| compound | space group | case | method | remark | result |
|---|---|---|---|---|---|
| HZO (HfZrO₄) | Pc, No. 7 | nitrogen–lanthanum complex (N_O–La_Hf), polar orthorhombic phase, Hf and Zr in alternate (001) planes, charge +1, spin 1/2, on the O site with 2 Hf and 2 Zr at a mean 2.19 Å, about C1 symmetry, nucleus: O with 1 N at 1.36 Å, 1 Hf at 2.27 Å and 2 Zr at 2.35 to 2.38 Å, 1.36 Å from the atom with the most spin | HSE06 | this charge is never the stable one | isotropic hyperfine parameter a for ¹⁷O -24.6 MHz; ¹⁷O anisotropic HFCC A_aniso (A∥ = A_iso + 2A_aniso) -39.5 MHz; C_Q(¹⁷O) -11.0 MHz; EFG asymmetry (V_xx − V_yy)/V_zz 0.20; atomic spin population (Voronoi partitioning) 0.221 electrons; net s-electron spin within the atom's projector augmented-wave sphere 0.004 electrons |
| monoclinic hafnium oxide | P2₁/c, No. 14 | zirconium–tantalum complex (Zr_Hf–Ta_Hf), charge 0, spin 1/2, about C1 symmetry, nucleus: O with 1 Ta at 2.01 Å and 2 Hf at 2.08 to 2.13 Å, 2.01 Å from the atom with the most spin | HSE06 | - | isotropic hyperfine parameter a for ¹⁷O 4.53 MHz; ¹⁷O anisotropic HFCC A_aniso (A∥ = A_iso + 2A_aniso) -2.98 MHz; C_Q(¹⁷O) -1.51 MHz; EFG asymmetry (V_xx − V_yy)/V_zz 0.77; atomic spin population (Voronoi partitioning) 0.028 electrons; net s-electron spin within the atom's projector augmented-wave sphere -0.001 electrons |
| beta-gallium oxide | C2/m, No. 12 | selenium replacing oxygen, charge +3, spin 1/2, on the O site with 3 Ga at a mean 1.91 Å, about C1 symmetry, nucleus: O with 3 Ga at 1.85 to 1.97 Å, 2.95 Å from the atom with the most spin | HSE06 | this charge is never the stable one | isotropic hyperfine parameter a for ¹⁷O -19.3 MHz; ¹⁷O anisotropic HFCC A_aniso (A∥ = A_iso + 2A_aniso) -9.49 MHz; C_Q(¹⁷O) 5.86 MHz; EFG asymmetry (V_xx − V_yy)/V_zz 0.36; atomic spin population (Voronoi partitioning) 0.059 electrons; net s-electron spin within the atom's projector augmented-wave sphere 0.003 electrons |
| alpha-Al2O3 | R-3c | Ga on Al's site next to Si on Al's site, charge 0, spin 1/2, about C3 symmetry, nucleus: O with 4 Al at 1.86 to 2.00 Å, 3.09 Å from the atom with the most spin, mean of 3 alike | PBEsol on HSE06 geometries | this charge is never the stable one | isotropic hyperfine parameter a for ¹⁷O -9.98 MHz; ¹⁷O anisotropic HFCC A_aniso (A∥ = A_iso + 2A_aniso) -0.53 MHz; C_Q(¹⁷O) 2.10 MHz; atomic spin population (Voronoi partitioning) 0.007 electrons |
| wurtzite ZnO | P63mc | Tc on Zn's site, charge +3, spin 1, about C3v symmetry, nucleus: O with 1 Tc at 1.83 Å and 3 Zn at 2.13 to 2.24 Å, 1.83 Å from the atom with the most spin, mean of 3 alike | PBEsol on HSE06 geometries | - | isotropic hyperfine parameter a for ¹⁷O -1.59 MHz; ¹⁷O anisotropic HFCC A_aniso (A∥ = A_iso + 2A_aniso) -8.38 MHz; C_Q(¹⁷O) 3.55 MHz; atomic spin population (Voronoi partitioning) 0.102 electrons |
| tetragonal strontium titanate | I4/mcm, No. 140 | ruthenium replacing titanium, charge -1, spin 1/2, about C4h symmetry, nucleus: O with 2 Ti at 1.93 to 1.99 Å and 2 Sr at 2.67 to 2.68 Å, 4.47 Å from the atom with the most spin, mean of 4 alike | r2SCAN on HSE06 geometries | some of the distortion may be the host's own; in a test radical the isotropic part was over 25% off the all-electron value | isotropic hyperfine parameter a for ¹⁷O -0.79 MHz; ¹⁷O anisotropic HFCC A_aniso (A∥ = A_iso + 2A_aniso) -0.72 MHz |
| alpha-quartz silica | P3₂21, No. 154 | lithium–germanium complex (Liᵢ–Ge_Si), charge 0, spin 1/2, about C1 symmetry, nucleus: O with 1 Si at 1.60 Å and 1 Ge at 1.81 Å, 1.81 Å from the atom with the most spin | HSE06 | this charge is never the stable one | isotropic hyperfine parameter a for ¹⁷O -122 MHz; ¹⁷O anisotropic HFCC A_aniso (A∥ = A_iso + 2A_aniso) -28.0 MHz; C_Q(¹⁷O) -4.83 MHz; EFG asymmetry (V_xx − V_yy)/V_zz 0.67; atomic spin population (Voronoi partitioning) 0.166 electrons; net s-electron spin within the atom's projector augmented-wave sphere 0.014 electrons |
| monoclinic ZrO2 | P21/c | Ag on Zr's site, charge 0, spin 1/2, about C1 symmetry, nucleus: O with 3 Zr at 2.08 to 2.18 Å and 1 O at 2.36 Å, 2.36 Å from the atom with the most spin | DD-PBE0 on HSE06 geometries | a lower, rearranged state exists | isotropic hyperfine parameter a for ¹⁷O -34.0 MHz; ¹⁷O anisotropic HFCC A_aniso (A∥ = A_iso + 2A_aniso) -31.2 MHz; C_Q(¹⁷O) -2.60 MHz; atomic spin population (Voronoi partitioning) 0.188 electrons |
| alpha-quartz germanium dioxide | P3₁21, No. 152 | nitrogen–nitrogen complex (N_O–N_O), charge +1, spin 1/2, about C1 symmetry, nucleus: O with 2 Ge at 1.73 to 1.75 Å, 2.72 Å from the atom with the most spin | HSE06 | - | isotropic hyperfine parameter a for ¹⁷O -19.9 MHz; ¹⁷O anisotropic HFCC A_aniso (A∥ = A_iso + 2A_aniso) -1.99 MHz; C_Q(¹⁷O) -7.61 MHz; EFG asymmetry (V_xx − V_yy)/V_zz 0.53; atomic spin population (Voronoi partitioning) 0.013 electrons; net s-electron spin within the atom's projector augmented-wave sphere 0.002 electrons |
| rutile titanium dioxide | - | palladium replacing titanium, charge +1, spin 1/2, about C1 symmetry, nucleus: O with 2 Ti at 1.93 to 1.97 Å and 1 Pd at 1.96 Å, 3.89 Å from the atom with the most spin | HSE06 | a lower, rearranged state exists | isotropic hyperfine parameter a for ¹⁷O 2.62 MHz; ¹⁷O anisotropic HFCC A_aniso (A∥ = A_iso + 2A_aniso) -4.48 MHz; C_Q(¹⁷O) -7.15 MHz; EFG asymmetry (V_xx − V_yy)/V_zz 0.42; atomic spin population (Voronoi partitioning) 0.002 electrons; site-projected net spin of p character (PAW sphere) 0.001 electrons |
| zircon-type ZrSiO₄ | - | nitrogen replacing oxygen, charge +2, spin 1/2, about C1 symmetry, nucleus: O with 1 Si at 1.60 Å and 2 Zr at 2.16 to 2.32 Å, 2.8 Å from the atom with the most spin | HSE06 | a lower, rearranged state exists | isotropic hyperfine parameter a for ¹⁷O -3.72 MHz; ¹⁷O anisotropic HFCC A_aniso (A∥ = A_iso + 2A_aniso) -4.60 MHz; C_Q(¹⁷O) -2.75 MHz; EFG asymmetry (V_xx − V_yy)/V_zz 0.79; atomic spin population (Voronoi partitioning) 0.024 electrons; net s-electron spin within the atom's projector augmented-wave sphere 0.001 electrons |
| hexagonal lanthanum oxide | P3̄m1, No. 164 | oxygen–hafnium complex (Oᵢ–Hf_La), charge 0, spin 1/2, about Cs symmetry, nucleus: O with 1 O at 2.13 Å and 5 La at 2.42 to 2.97 Å, with the most spin | HSE06 | this charge is never the stable one | isotropic hyperfine parameter a for ¹⁷O -102 MHz; ¹⁷O anisotropic HFCC A_aniso (A∥ = A_iso + 2A_aniso) -76.8 MHz; C_Q(¹⁷O) -7.85 MHz; EFG asymmetry (V_xx − V_yy)/V_zz 0.11; atomic spin population (Voronoi partitioning) 0.494 electrons; net s-electron spin within the atom's projector augmented-wave sphere 0.016 electrons |